| crystal | symmetry | system | theory | remark | result |
|---|---|---|---|---|---|
| α-quartz GeO2 | #152 | oxygen divacancy (V_O–V_O), charge +1, spin 1/2, about C1 symmetry, nucleus: O with 2 Ge at 1.73 to 1.78 Å, 1.78 Å from the atom with the most spin, the lower in isotropic coupling's size of 2 such | hybrid DFT (HSE06) | this charge is never the stable one | ¹⁷O A-tensor eigenvalue of smallest magnitude 14.8 MHz; principal component of A(¹⁷O) with the second-largest magnitude 15.2 MHz; ¹⁷O HFC principal value Aii (greatest in magnitude) -30.4 MHz; core-polarization contribution to the ¹⁷O isotropic hyperfine coupling constant 12.4 MHz |
| supported Ni_4 cluster on bare GaN(10-10) | - | non-reacted adsorption configuration | rev-vdW-DF2 | the same calculation in r2SCAN+rVV10 missed its lab check | energy of the heaped or upright form less the flat-lying form 0.73 eV |
| CCO* → CO* + C* on Ni(111) | - | - | r²SCAN+rVV10//rev-vdW-DF2 | the same calculation in rev-vdW-DF2 missed its lab check | activation barrier relative to the adsorbed reactant 1.04 eV |
| bare Mo(110) surface | - | surface Mo atom (bonded to 10 Mo, and to 2 C of the adsorbate; 0.2 Å above the adsorbate-free surface's top heavy atom) beside intact adsorbed pyrrole, coverage 0.89 × 10¹⁴ cm⁻² | r²SCAN+rVV10 | - | shortest Mo–Mo bond length 2.67 Å; max. Mo-Mo bond distance 3.23 Å; shortest surface–adsorbate Mo–C distance 2.45 Å; longest Mo–C(ads) bond length 2.46 Å |
| the reaction Ru(chd)(CO)3* → Ru(cyclo[CH2CHCHCHCHCH])(CO)3* + H* on Ru(0001) precovered with 7.5 H per nm² | - | 1.59 nm² cell, chd: 1,3-cyclohexadiene | harmonic transition-state theory on rev-vdW-DF2 | this method missed its lab check on clean surfaces' barriers; may be too fast, as any rise to the separated fragments isn't counted | log10(kf/s⁻¹) at 200 °C 9.6; log10(kf/s⁻¹) at 300 °C 10.5; log10(kf/s⁻¹) at 400 °C 11.1; log10 γ (reaction probability per gas-phase collision with the surface, no blocking by the layer, 300 °C) 0.0 |
| amorphous ternary oxide containing indium and zinc in a mole ratio of 1 to 2 | - | O atom (bonded to 2 In and 2 Zn; 2.95 Å from the defect) at interstitial H (charge -1; as a hydroxyl; nearest metals Zn at 2.4 Å, In at 2.4 Å, In at 2.8 Å, Zn at 3.0 Å and In at 3.0 Å) | HSE06 on r²SCAN geometries | such values missed their lab check; a learned potential made the glass; it may ionize in a larger cell; metals trap two of the electrons, and in HSE06 such forms are almost never as stable as charge +1; the sign means little, as η is near 1 | ¹⁷O NMR quadrupolar coupling parameter C_Q -1.28 MHz |
| the aqueous cleavage of the Ge-H bond of GeH(GeH3)2-H (a cluster model of germanium) by F⁻ | - | 1 further explicit water, etchant at 1 mol/L, direct path with no adduct | ωB97M-V/SMD//B3LYP-D4 | this method missed its lab check; the change with temperature is unreliable; with so few waters the separated reactants lie too high, so the etchant seems too reactive; ωB97M-V's barriers for Ge and SiGe are far above those from measured etch rates | maximum Gibbs energy rise from the reactants or any minimum to a later transition state at 80 °C 156.2 kJ/mol; log10 of the reaction rate per bond in 1/s from the Eyring equation at 80 °C with 1 M etchant -10.2 |
| thermal ALD of NbSi2 on Si-terminated NbSi2(10-12) from NbH3Cp2, then SiCl4, then H2 | - | doses: 10 Pa for 2 s then 100 Pa for 10 s then 100 Pa for 10 s, with 5 s purges | a mean-field microkinetic model on optB88-vdW//rev-vdW-DF2 (worse than guessing on published processes) | this model missed its lab check; the model has no sink for the precursor's carbon, so any that stays limits growth; saturation is unsure, as dense layers rebuild the surface; no growth of NbSi2, with solid C favoured; that may be false, as this functional puts deposition too far uphill | net Nb growth per cycle at 300 °C 0.00 atoms/nm²; net Si growth per cycle at 300 °C 0.00 atoms/nm²; net Nb growth per cycle at 400 °C 0.00 atoms/nm²; net Si growth per cycle at 400 °C 0.00 atoms/nm² |
| clean TiN(100) | - | (2,4-dimethylpentadienyl)(ethylcyclopentadienyl)ruthenium adsorbed on a full inhibitor layer of acetic acid (bound by AcOH → C2H3O2* + ½ H2; 5.6 per nm²), 1.78 nm² supercell | rev-vdW-DF2//r²SCAN+rVV10 | not checked against measurements; its electronic state is in doubt | E_ads of the molecule (negative = bound) -0.46 eV |
| an intermediate of the gas-phase ligand exchange In(CH3)3 + AlH3 → InH(CH3)2 + AlH2(CH3) | - | singlet, with both the old and the new bonds | ωB97X-D3(BJ) | - | scissile In–C bond distance 2.48 Å; Mayer bond order (MBO) of the In–C bond cleaved during the reaction 0.36; scissile Al–H bond distance 1.74 Å; Mayer bond order (MBO) of the Al–H bond cleaved during the reaction 0.53; d(In–H) for the bond formed by the reaction 1.90 Å; Mayer bond order of the In–H bond formed in the reaction 0.40 |
| the gas-phase ion-pair formation e⁻ + PO(OH) → P(OH)⁺ + O⁻ + e⁻ | - | - | r²SCAN-D4//ωB97X-D3(BJ) | not checked against measurements | 0 K thermochemical limit for the reaction 14.07 eV |
| monoclinic ZrO2 | #14 | Ag on the Zr site, charge -1, atom: O with 1 Ag at 1.96 Å and 2 Zr at 2.04 to 2.20 Å, 2.0 Å from the defect | DFT (r2SCAN) | - | ground-state partial charge on oxygen from Bader analysis -1.11 e; Bader charge difference Δq of O (defective minus pristine crystal) 0.19 e |